TlTiO(PO4) in Pna21
functional: r2SCAN meta-GGA
P 3p orbital occupancy per atom: 1.0
barycentre of the filled part of the P 3p band referenced to the valence band edge Ev: -5.49 eV
O 2p orbital occupancy per atom: 4.9
barycentre of the filled part of the O 2p band referenced to the valence band edge Ev: -2.95 eV

YRhGaAl4 in P4/mmm
functional: r2SCAN meta-GGA
Ga 4p orbital occupancy per atom: 2.2
centre of gravity of the occupied Ga 4p states with respect to the Fermi energy: -3.07 eV
Al 3p orbital occupancy per atom: 2.0
centre of gravity of the occupied Al 3p states with respect to the Fermi energy: -3.66 eV

Na2LiMnCl6 in P1
functional: r2SCAN+U
Mn 3d orbital occupancy per atom: 5.0
barycentre of the filled part of the Mn 3d band referenced to the valence band edge Ev: -3.77 eV
Cl 3p orbital occupancy per atom: 5.6
barycentre of the filled part of the Cl 3p band referenced to the valence band edge Ev: -1.84 eV

V2Cr4Al3C3 in C2/c
functional: r2SCAN meta-GGA
C 2p orbital occupancy per atom: 3.2
centre of gravity of the occupied C 2p states with respect to the Fermi energy: -4.94 eV

KBi(IO3)3(OH) in P-1
functional: r2SCAN meta-GGA
H 1s orbital occupancy per atom: 0.3
barycentre of the filled part of the H 1s band referenced to the valence band edge Ev: -5.22 eV
I 5p orbital occupancy per atom: 2.3
barycentre of the filled part of the I 5p band referenced to the valence band edge Ev: -5.16 eV
O 2p orbital occupancy per atom: 5.0
barycentre of the filled part of the O 2p band referenced to the valence band edge Ev: -2.46 eV

NiSc2N2 in I4/mmm
functional: r2SCAN meta-GGA
Ni 3d orbital occupancy per atom: 8.7
centre of gravity of the occupied Ni 3d states with respect to the Fermi energy: -1.62 eV
Sc 3d orbital occupancy per atom: 1.5
centre of gravity of the occupied Sc 3d states with respect to the Fermi energy: -3.12 eV
N 2p orbital occupancy per atom: 4.3
centre of gravity of the occupied N 2p states with respect to the Fermi energy: -3.83 eV

Ni5Zn2GaB2 in P4/mbm
functional: r2SCAN meta-GGA
Ga 4p orbital occupancy per atom: 2.8
centre of gravity of the occupied Ga 4p states with respect to the Fermi energy: -4.29 eV
B 2p orbital occupancy per atom: 2.9
centre of gravity of the occupied B 2p states with respect to the Fermi energy: -5.07 eV

Cs2PdAuO4 in Amm2
functional: r2SCAN meta-GGA
Cs 5p orbital occupancy per atom: 5.9
barycentre of the filled part of the Cs 5p band referenced to the valence band edge Ev: -7.98 eV
Pd 4d orbital occupancy per atom: 8.3
barycentre of the filled part of the Pd 4d band referenced to the valence band edge Ev: -2.75 eV
Au 5d orbital occupancy per atom: 8.7
barycentre of the filled part of the Au 5d band referenced to the valence band edge Ev: -4.69 eV

C13H8Cu2N2O5 in C2/c
functional: r2SCAN+rVV10
N 2p orbital occupancy per atom: 3.3
barycentre of the filled part of the N 2p band referenced to the valence band edge Ev: -5.19 eV
H 1s orbital occupancy per atom: 0.7
barycentre of the filled part of the H 1s band referenced to the valence band edge Ev: -6.63 eV
Cu 3d orbital occupancy per atom: 9.6
barycentre of the filled part of the Cu 3d band referenced to the valence band edge Ev: -1.46 eV

Sc6Cu2O in P21/c
functional: r2SCAN meta-GGA
Sc 3d orbital occupancy per atom: 1.9
centre of gravity of the occupied Sc 3d states with respect to the Fermi energy: -1.49 eV
Cu 3d orbital occupancy per atom: 9.6
centre of gravity of the occupied Cu 3d states with respect to the Fermi energy: -3.58 eV
O 2p orbital occupancy per atom: 5.0
centre of gravity of the occupied O 2p states with respect to the Fermi energy: -6.84 eV

FrSeH in I4/m
functional: r2SCAN+rVV10
H 1s orbital occupancy per atom: 0.7
barycentre of the filled part of the H 1s band referenced to the valence band edge Ev: -4.88 eV
Se 4p orbital occupancy per atom: 4.9
barycentre of the filled part of the Se 4p band referenced to the valence band edge Ev: -1.10 eV

Lu2(CN2)3 in R32
functional: r2SCAN meta-GGA
N 2p orbital occupancy per atom: 3.9
barycentre of the filled part of the N 2p band referenced to the valence band edge Ev: -3.31 eV

TiO2 in Pnma
functional: r2SCAN meta-GGA
Ti 3d orbital occupancy per atom: 2.0
barycentre of the filled part of the Ti 3d band referenced to the valence band edge Ev: -2.73 eV
O 2p orbital occupancy per atom: 4.9
barycentre of the filled part of the O 2p band referenced to the valence band edge Ev: -1.96 eV

C14H12ClIN2O3 in P-1
functional: r2SCAN+rVV10
N 2p orbital occupancy per atom: 3.6
barycentre of the filled part of the N 2p band referenced to the valence band edge Ev: -5.04 eV
I 5p orbital occupancy per atom: 4.9
barycentre of the filled part of the I 5p band referenced to the valence band edge Ev: -1.66 eV
Cl 3p orbital occupancy per atom: 5.1
barycentre of the filled part of the Cl 3p band referenced to the valence band edge Ev: -3.28 eV

BaSb2O6 in Fddd
functional: r2SCAN meta-GGA
O 2p orbital occupancy per atom: 5.1
barycentre of the filled part of the O 2p band referenced to the valence band edge Ev: -1.89 eV

Ba2MoO5 in I4mm
functional: r2SCAN meta-GGA
Ba 5p orbital occupancy per atom: 5.9
barycentre of the filled part of the Ba 5p band referenced to the valence band edge Ev: -10.61 eV
Mo 4d orbital occupancy per atom: 3.5
barycentre of the filled part of the Mo 4d band referenced to the valence band edge Ev: -3.78 eV
O 2p orbital occupancy per atom: 5.0
barycentre of the filled part of the O 2p band referenced to the valence band edge Ev: -1.76 eV

Li4Cu3Cr3Sb2O16 in Cm
functional: r2SCAN+U
Cu 3d orbital occupancy per atom: 9.0
centre of gravity of the occupied Cu 3d states with respect to the Fermi energy: -5.02 eV
Cr 3d orbital occupancy per atom: 4.0
centre of gravity of the occupied Cr 3d states with respect to the Fermi energy: -2.68 eV
Sb 5s orbital occupancy per atom: 0.7
centre of gravity of the occupied Sb 5s states with respect to the Fermi energy: -9.09 eV

C13H15NO3 in Cc
functional: r2SCAN+rVV10
C 2p orbital occupancy per atom: 2.7
barycentre of the filled part of the C 2p band referenced to the valence band edge Ev: -5.00 eV
H 1s orbital occupancy per atom: 0.7
barycentre of the filled part of the H 1s band referenced to the valence band edge Ev: -5.29 eV
O 2p orbital occupancy per atom: 4.5
barycentre of the filled part of the O 2p band referenced to the valence band edge Ev: -3.78 eV

YPdAg2 in Cmcm
functional: r2SCAN meta-GGA
Y 4d orbital occupancy per atom: 2.0
centre of gravity of the occupied Y 4d states with respect to the Fermi energy: -2.49 eV
Pd 4d orbital occupancy per atom: 9.4
centre of gravity of the occupied Pd 4d states with respect to the Fermi energy: -3.02 eV
Ag 4d orbital occupancy per atom: 9.8
centre of gravity of the occupied Ag 4d states with respect to the Fermi energy: -4.97 eV

ordered CaPd2Ga0.5Al1.5 in P-4m2
functional: r2SCAN meta-GGA
Pd 4d orbital occupancy per atom: 9.4
centre of gravity of the occupied Pd 4d states with respect to the Fermi energy: -3.73 eV
Ga 4s orbital occupancy per atom: 1.3
centre of gravity of the occupied Ga 4s states with respect to the Fermi energy: -6.57 eV
Ga 4p orbital occupancy per atom: 2.3
centre of gravity of the occupied Ga 4p states with respect to the Fermi energy: -2.99 eV

Cu3Te2 in P4mm
functional: r2SCAN meta-GGA
Cu 3d orbital occupancy per atom: 9.8
centre of gravity of the occupied Cu 3d states with respect to the Fermi energy: -2.98 eV
Te 5s orbital occupancy per atom: 1.9
centre of gravity of the occupied Te 5s states with respect to the Fermi energy: -11.79 eV
Te 5p orbital occupancy per atom: 4.6
centre of gravity of the occupied Te 5p states with respect to the Fermi energy: -3.54 eV

SrCaCuSi3 in Fmmm
functional: r2SCAN meta-GGA
Cu 3d orbital occupancy per atom: 9.8
centre of gravity of the occupied Cu 3d states with respect to the Fermi energy: -3.47 eV
Si 3p orbital occupancy per atom: 3.5
centre of gravity of the occupied Si 3p states with respect to the Fermi energy: -2.83 eV

Ca2MgRh5Si2 in P4/mbm
functional: r2SCAN meta-GGA
Rh 4d orbital occupancy per atom: 8.7
centre of gravity of the occupied Rh 4d states with respect to the Fermi energy: -2.43 eV
Si 3p orbital occupancy per atom: 2.8
centre of gravity of the occupied Si 3p states with respect to the Fermi energy: -4.13 eV

Y2IrAu in P4/mmm
functional: r2SCAN meta-GGA
Y 4d orbital occupancy per atom: 2.1
centre of gravity of the occupied Y 4d states with respect to the Fermi energy: -2.83 eV
Ir 5d orbital occupancy per atom: 8.1
centre of gravity of the occupied Ir 5d states with respect to the Fermi energy: -2.60 eV
Au 5d orbital occupancy per atom: 9.6
centre of gravity of the occupied Au 5d states with respect to the Fermi energy: -5.10 eV

Ra2Cu3O4Cl2 in I4/mmm
functional: r2SCAN+U
Cu 3d orbital occupancy per atom: 9.2
barycentre of the filled part of the Cu 3d band referenced to the valence band edge Ev: -4.39 eV
O 2p orbital occupancy per atom: 5.3
barycentre of the filled part of the O 2p band referenced to the valence band edge Ev: -3.36 eV
Cl 3p orbital occupancy per atom: 5.8
barycentre of the filled part of the Cl 3p band referenced to the valence band edge Ev: -3.37 eV

PbPa2Se6 in P-31m
functional: r2SCAN+rVV10
Se 4p orbital occupancy per atom: 4.3
barycentre of the filled part of the Se 4p band referenced to the valence band edge Ev: -2.29 eV

La2Pt2O7 in Fd-3m
functional: r2SCAN meta-GGA
O 2p orbital occupancy per atom: 4.8
barycentre of the filled part of the O 2p band referenced to the valence band edge Ev: -3.43 eV

LaCoC2 in Amm2
functional: r2SCAN meta-GGA
C 2p orbital occupancy per atom: 3.2
centre of gravity of the occupied C 2p states with respect to the Fermi energy: -4.80 eV

Ba2CuZnFe2F14 in C2/c
functional: r2SCAN+U
Fe 3d orbital occupancy per atom: 5.5
barycentre of the filled part of the Fe 3d band referenced to the valence band edge Ev: -5.54 eV
F 2p orbital occupancy per atom: 5.7
barycentre of the filled part of the F 2p band referenced to the valence band edge Ev: -2.67 eV

YScPt2 in Amm2
functional: r2SCAN meta-GGA
Y 4d orbital occupancy per atom: 2.1
centre of gravity of the occupied Y 4d states with respect to the Fermi energy: -2.92 eV
Sc 3d orbital occupancy per atom: 1.7
centre of gravity of the occupied Sc 3d states with respect to the Fermi energy: -2.38 eV
Pt 5d orbital occupancy per atom: 9.0
centre of gravity of the occupied Pt 5d states with respect to the Fermi energy: -3.48 eV

Sr2Ni16Al in R3m
functional: r2SCAN meta-GGA
Ni 3d orbital occupancy per atom: 8.9
centre of gravity of the occupied Ni 3d states with respect to the Fermi energy: -2.03 eV
Al 3p orbital occupancy per atom: 2.5
centre of gravity of the occupied Al 3p states with respect to the Fermi energy: -4.48 eV

Fe3GaAs in P-6m2
functional: r2SCAN meta-GGA
As 4s orbital occupancy per atom: 1.7
centre of gravity of the occupied As 4s states with respect to the Fermi energy: -11.75 eV
As 4p orbital occupancy per atom: 3.9
centre of gravity of the occupied As 4p states with respect to the Fermi energy: -4.08 eV